the aqueous cleavage of the Si-Si bond of SiH-Si at a corner of a ten-atom cage cut from silicon and capped with H, as on a (111) face (a cluster model of silicon) by OH⁻ with N(CH3)4⁺ (3 further explicit waters, etchant at 1 mol/L, its parts already together, associative path) was studied in ωB97M-V/C-PCM//B3LYP-D4 (remark: this method missed its lab check), where its largest free energy barrier at 25 °C measured from the reactants or any preceding minimum equals 44.9 kJ/mol and its log₁₀(k_TST/s⁻¹) per bond (25 °C, [preassociated etchant] = 1 M) equals 4.9.
the aqueous species VO(NO3)(H2O)4⁺ (distorted octahedral, doublet, ligand bound by 1 O; ligand, in any protonation state: nitrate) was studied in ωB97M-V/SMD//B3LYP-D4 with no outer waters, where its ligand O–V Wiberg bond order equals 0.39, its V–O(oxo) WBI equals 2.16, its lowest V–OH2 Wiberg bond index equals 0.17 and its max Wiberg BO for V–aqua bonds equals 0.36.
Within RPBE//r²SCAN+rVV10, the reaction O-BH2* + NH3 → O-BH(NH2)* + H2 (co-reactant's ligand exchange; following O-H* + BH3 → O-BH2* + H2; the grafted B is bonded to one O of the surface) on (101) face of α-cristobalite (SiO2) bearing 4.9 single silanols (≡Si–OH) per square nanometre (1.63 nm² supercell) (remark: not checked against measurements) is found to have a ΔE_ads of the pre-reaction complex (negative when bound) of -0.89 eV, an E_rxn (non-interacting reactants to non-interacting products) of -1.08 eV, a ΔE_rxn from separated reactants to products still adsorbed on the surface of -1.08 eV and a desorption energy of the gas-phase product of 0.00 eV.
Within TASK, gallium vacancy in the vicinity of the interface between a pseudomorphic Al0.5Ga0.5N layer and GaN(0001) (1.6 Å into the GaN from interface 2 (N-face (000-1) GaN against Al0.5Ga0.5N), site bonded to 4 N) (remark: one site in one model; the same calculation in HSE06 missed its lab check) is found to have a (0/-1) charge transition level above the VBM of GaN of 0.82 eV, a (-1/-2) charge transition level above the VBM of GaN of 1.25 eV and a (-2/-3) charge transition level above the VBM of GaN of 1.73 eV.
The etch step *ZnF + HF(g) → *ZnF-F + H (on 1 O), where F is shared with Zn and Zn (HF splitting its H-F bond) on fluorinated wurtzite ZnO(0001) with 5.6 F per nm² in bridging sites (one Zn whose initial neighbour distances are O 1.93, O 1.93, O 1.94, F 2.07 Å, in a 1.08 nm² cell) was studied in r²SCAN+rVV10 (remark: the polar slab has an unscreened field), where its out-of-plane dipole change per cell with the reaction products still adsorbed (relative to the surface before reaction, positive outwards) equals -0.08 e Å.
Within HISS, a pair made of a hydrogen interstitial and a zinc atom occupying an indium lattice site (H_i–Zn_In) in bixbyite In2O3 (#206) (In site type: 6 × O at mean 2.19 Å, spin polarization 1 μB at q = +1 and 0 μB at q = 0, metastable minimum used for q = 0) (remark: the carrier changes its orbital on the way; the host also self-traps holes; from an extrapolated curve; such barriers missed their lab check, and real ones can be far lower) is found to have a classical hole-capture energy barrier from the crossing of the configuration-coordinate curves, initial charge 0 of 0.01 eV.
TiI4(g) + 3 SiH3CH3(g) → TiSi2(s) + SiI4(g) + 3 H2(g) + 3 CH4(g) was studied in rev-vdW-DF2 (remark: this method missed its lab check, putting depositions too far uphill), where its reaction energy (electronic) equals -0.99 eV, its ΔrG at 200 °C, pi = 1 bar for every gas equals -2.19 eV, its ΔrG at 300 °C, pi = 1 bar for every gas equals -2.45 eV and its ΔrG at 400 °C, pi = 1 bar for every gas equals -2.70 eV.
Within HSE06 on r²SCAN geometries, a Ga atom (bonded to 4 O; 3.43 Å from the defect) at an O vacancy (charge 0; the missing O was bonded to 3 Ga; nearest metals Ga at 1.7 Å, Ga at 2.2 Å, Ga at 2.2 Å, Ga at 3.4 Å and Ga at 3.5 Å) in indium gallium oxide (amorphous, 1 In per 5 Ga) (remark: such values missed their lab check; a learned potential made the glass; includes a lasting rearrangement of the glass; the sign means little, as η is near 1) is found to have a ⁷¹Ga C_Q of -14.1 MHz.
Within HSE06-D3(BJ) on r²SCAN+rVV10 geometries, an antiparallel heterobilayer of MgCl2 on HfS2 undergoing interlayer sliding from AbC AcB to AbC BaC (site letters run upward, cations lowercase and anions uppercase, layers constrained to equal in-plane lattice constants) (remark: not checked against measurements) is found to have a change in the electrostatic potential step (top vacuum minus bottom vacuum) of -1.1 mV and a switchable 2D polarization (half the absolute change in out-of-plane dipole moment per unit area) of 0.005 pC/m.
adsorbed WF6 on tetragonal WSi2(112) (Si termination, 14.5 F/nm² preadsorbed) (surface cell area 1.24 nm²) was studied in rev-vdW-DF2 (remark: this method missed its lab check on clean surfaces; the surface itself rearranges; the layer rearranges into a lower form than its reference; may include a further rebuilding of the surface), where its Ead (negative = bound) equals -0.38 eV.
Within BEEF-vdW on rev-vdW-DF2 geometries, an ordered monolayer of the alkene C8H3F5 (Si-H* + R-CH=CH2 → Si-CH2CH2R*, R = pentafluorophenyl) on H-terminated Si(111) (one H per surface Si atom) (remark: this kind of calculation missed its lab check) is found to have a surface density that minimises the energy per adsorbed molecule (2.61, 3.13 and 3.91 compared) of 3.91 molecules/nm².
a polar o-phase (Pca21) Hf0.5Zr0.5O2 (111) layer between two grounded Pt (111) contacts (6 cation planes thick, ordered alloy, fcc Pt strained to fit the film, abrupt single-domain model, polarization counted from cubic fluorite, polarized from bottom to top, with one O vacancy just above cation plane 4 from the bottom (by its place in the cubic fluorite), on a site that is threefold in the bulk, one per 45 Å², neutral cell, planes counted from the interface that the polarization points away from) was studied in r²SCAN+rVV10 (remark: not checked against measurements; an electrode reconstructed; the defect may be spread over several sites), where its average Bader charge of the cations in cation plane 1 equals 2.59 e, its average Bader charge of the cations in cation plane 2 equals 2.67 e, its average Bader charge of the cations in cation plane 3 equals 2.68 e, its average Bader charge of the cations in cation plane 4 equals 2.67 e, its average Bader charge of the cations in cation plane 5 equals 2.67 e and its average Bader charge of the cations in cation plane 6 equals 2.57 e.
Within r²SCAN+rVV10 with HSE06 band edges, a niobium atom occupying a cadmium lattice site (NbCd) in Mg3CdTe4 (#215) (chemically ordered alloy) (remark: spin-orbit coupling matters here, and is left out; less sure for a partly filled d or f shell; the host's gap may be too narrow) is found to have a (+2/+1) defect level above the top of the valence band of 0.34 eV, a (+2/+1) defect level below the bottom of the conduction band of 2.41 eV, a (+1/0) defect level above the top of the valence band of 1.95 eV and a (+1/0) defect level below the bottom of the conduction band of 0.80 eV.
the reactant complex of the gas-phase insertion RuCl2(CO)3 + SiCl2 → Ru(SiCl3)Cl(CO)3 (singlet) was studied in PW6B95-D3(BJ)//ωB97X-D3(BJ) (remark: not checked against measurements), where its ΔH_298 with respect to the isolated reactants equals -136.8 kJ/mol.
NH2NH on C6H6-precovered Mo(110) (1.7 C6H6/nm²) (surface cell area 1.75 nm²) was studied in r²SCAN+rVV10//rev-vdW-DF2 (remark: the same calculation in rev-vdW-DF2 missed its lab check on clean surfaces), where its formation energy referenced to gas-phase NH3 and H2 equals -0.01 eV.
the product complex of the gas-phase ligand exchange HfH3Cl + SiH4 → HfH4 + SiH3Cl (singlet) was studied in PW6B95-D3(BJ)//ωB97X-D3(BJ) (remark: not checked against measurements), where its ΔH_298 with respect to the isolated reactants equals 84.5 kJ/mol.
Within PBEsol on r²SCAN geometries, Au_Ru in a-Ru72B28 (site average) (remark: not checked against measurements; a learned potential made the glass) is found to have a ΔE_sub, reference: bulk Au, bulk Ru of 1.08 eV.
Within r2SCAN, palladium diffusing interstitially in Ti (#194) (remark: not checked against measurements; a lower path may be missing; activation energies built on it missed their lab check) is found to have a migration barrier within the (001) plane of 0.38 eV and an upper bound on the migration barrier for three-dimensional diffusion of 0.46 eV.
Within r2SCAN, an extra Ni atom in amorphous SiOₓ with x = 1.75 (charge +2, mean over cells' lowest sites) (remark: the glass is a bond-switching model) is found to have a N↑ − N↓ of 2 Bohr magnetons.
An O atom (bonded to 2 In and 2 Zn; 3.86 Å from the defect) at two interstitial H from a split H2 (charge 0; as one H on metal and a hydroxyl; the metals nearest to either H are Zn at 1.7 Å, Zn at 1.8 Å, Zn at 2.2 Å, In at 2.6 Å and In at 2.8 Å) in amorphous oxide with a metal composition of In:Ga:Zn = 2:1:3 was studied in r2SCAN (remark: not checked against measurements; a learned potential made the glass; with the core hole its sign may differ), where its initial-state O 1s core-level shift (CLS) from the mean O binding energy in the defect-free film equals 0.25 eV and its ΔEB(O 1s, initial state) with respect to the same site in the defect-free cell equals 0.03 eV.
Within RPBE, Pt on Co's site in Co (Fm-3m) is found to have a local moment of the impurity atom of 0.3 Bohr magnetons and a difference in total spin moment between the defective and perfect supercells, M(defect) − M(perfect) of -1.6 Bohr magnetons.
Within HSE06 on r²SCAN+rVV10 geometries, rock salt AlN with As on 8.33% of the anion sites (Al48N44As4 periodic cell, no epitaxial constraint, relaxed lattice) (remark: this method missed its lab check) is found to have a calculated E_gap (counting any defect levels) of 2.27 eV.
An N atom (in H3NSi3; bonded to 3 Si, and to Pt of the surface) of reacted trisilylamine (split into H3NSi3 (on Pt) and 6 × H (on Pt)) on bare Pt(111) (coverage 0.94 per nm²) was studied in r²SCAN on r²SCAN+rVV10 geometries (remark: other products may be lower), where its Bader charge on N in the ground state equals -2.13 e, its Bader charge of N with the core hole (hole charge included) equals -1.73 e and its adsorbate's uptake of Bader electrons in response to core ionisation (overstates the charge transfer) equals 0.92.
The recoil ejection of Ti from the surface of TiN(100) with O on N sites, 1.4 per nm², starting from the bare surface (one trajectory following a 8.854 eV push of Ti directly away from the surface along its normal, 4 Ti-N and 1 Ti-O bonds holding it, 0.20 Å beneath the uppermost atom, 0.71 nm² cell at 0 K) was studied in r²SCAN molecular dynamics, where its potential energy change ΔV at 106.56 fs along the trajectory equals 7.55 eV and its potential energy change ΔV at 137.43 fs along the trajectory equals 7.71 eV.
O-doped Mo(110)/bilayer graphene coincidence interface (one solute atom per 1.12 nm², matched at 16:22 surface cells, rotated by 6.2°, graphene strained by -0.1% and -2.6%) was studied in RPBE+D4 (remark: the same calculation in r2SCAN missed its lab check; an idealized interface, with no sites tried inside the graphene; its dispersion energy is unsure; its electronic state is unsure), where its Rice–Wang ΔW_sep per solute atom (solute on the graphene fracture surface, < 0 if embrittling) equals 4.23 eV.
Within r²SCAN+rVV10, Pca2₁ Hf0.5Zr0.5O2 with 6.25% Tb on cation sites, compensated by vacancies on 1.56% of O sites (zero external stress, random alloy modelled by one Hf15Zr15Tb2O63 SQS) is found to have an effective CN of Tb of 6.4, a mean bond distance of Tb to its bonded neighbours of 2.281 Å, an effective CN of Hf of 6.7, a mean bond distance of Hf to its bonded neighbours of 2.131 Å, an effective CN of Zr of 6.6 and a mean bond distance of Zr to its bonded neighbours of 2.142 Å.
Sn at the coincidence interface of Ru(0001) with Ti-terminated TiN(111) (most stable site, one solute atom per 1.01 nm², matched at 16:13 surface cells, rotated by 13.9°, TiN strained by 0.3% and 0.3%) was studied in r2SCAN (remark: an idealized interface, with no sites tried inside the TiN), where its shortest Sn-Ru distance from the solute equals 2.71 Å, its shortest Sn-Ti distance from the solute equals 2.79 Å, its shortest Sn-N distance from the solute equals 3.66 Å, its Bader charge of the Sn solute equals 0.06 e, its Hirshfeld magnetic moment of the Sn solute equals 0.00 Bohr magnetons and its Voronoi volume of the Sn solute equals 15.4 Å³.
Within r2SCAN, C on Al's site next to a vacancy of O in α-Al2O3 (R-3c) (net spin 2 μB at charge -1 and 1 μB at charge -2) (remark: the same atoms are lower as another defect; it has rearranged away from the named sites; such values missed their lab check) is found to have a structural relaxation energy of the q = -1 state from the atomic positions of the q = -2 state of 1.72 eV, a Huang-Rhys parameter for charge state -1, from the relaxed geometry of charge state -2 of 22, an effective vibrational quantum ħΩ at charge -1 along the generalized coordinate Q between charge states -1 and -2 of 72 meV, a structural relaxation energy of the q = -2 state from the atomic positions of the q = -1 state of 1.80 eV, a Huang-Rhys parameter for charge state -2, from the relaxed geometry of charge state -1 of 24 and an effective vibrational quantum ħΩ at charge -2 along the generalized coordinate Q between charge states -1 and -2 of 69 meV.
Within HSE06, a Ga dangling bond (backed by two As and one O) near the interface of Al2O3 on cation-terminated In0.5Ga0.5As(001) (0.5 Å into the In0.5Ga0.5As from interface 2, the lower cation-terminated (001) face of In0.5Ga0.5As against Al2O3, total charge 0, reaction: among the atoms of Ga-H + H′2, a step that breaks In-H and H-H and forms Ga-H, In-O and H-H) (remark: one path at one site in one model; not checked against measurements) is found to have a FS energy vs. lone neutral passivated center and H2(g) of 0.25 eV.
Within r²SCAN+rVV10//rev-vdW-DF2, the reaction IrF6* → IrF5* + F* on Al/Ir-terminated IrAl(110) precovered with 7.8 H per nm² (1.02 nm² cell) (remark: the same calculation in rev-vdW-DF2 missed its lab check on clean surfaces' barriers; the layer rearranges into a higher form than its reference, and a lower one may exist; the clean surface's value is doubtful) is found to have a ΔEa,app (covered − clean), with gas-phase reference states of -0.01 eV.
a free-standing (001) film of 6 cation layers cut from antipolar orthorhombic (Pbca) HfO2 (indexed on a 10.0 × 5.2 × 5.0 Å cell, bare, doped with 1 Ti for Hf per 52 Å² cell, dopants in the middle layers) was studied in one-shot HSE06 on r²SCAN+rVV10 orbitals and geometries (remark: not checked against measurements; the k-mesh can miss a band edge), where its depth of the valence band maximum below the higher of the two surface vacuum levels equals 7.84 eV, its ionization energy of the surface with the lower vacuum level equals 7.63 eV, its higher-vacuum-level-side electron affinity equals 3.41 eV, its EEA on the low-vacuum-level side of the slab equals 3.21 eV and its calculated E_gap (counting any surface states) equals 4.43 eV.
Within r²SCAN+rVV10, one Kr atom in MgSiO3 with an amorphous structure (at one cell's bottleneck, in a ring of 4 Mg, 3 Si and 7 O atoms, centred 1.56 Å from the nearest atom of the undisturbed glass, closest contact Kr to O 2.58 Å) (remark: a learned potential made the glass; bonds of the glass change; a lower path may be missing) is found to have a hop length d over the migration barrier of 7.0 Å, a maximum displacement of any glass atom between the initial and final states of the hop of 1.4 Å, a saddle-point energy of that single hop relative to its higher-energy endpoint (lower-precision settings) of 1.02 eV and a ΔE‡ for that one hop from the deeper to the shallower site (coarser settings) of 1.42 eV.